According to optB86b-vdW on r2SCAN geometries, a substitutional Be impurity at the Pt site in platinum dialuminide (Fm-3m) (remark: not checked against measurements) has a heat of solution of beryllium (references: bulk Be and bulk Pt) of 2.66 eV.
At the optB86b-vdW on r2SCAN geometries level, a substitutional Re impurity at the Ti site in titanium disilicide (Cmcm) (rich limits from the elemental reference phases or the onset of spontaneous vacancy formation, neglecting secondary compound phases) (remark: not checked against measurements) shows a Re impurity formation energy in the Ti-rich limit, referenced to bulk Re of 2.38 eV and a Re impurity formation energy in the Si-rich limit, referenced to bulk Re of 0.68 eV.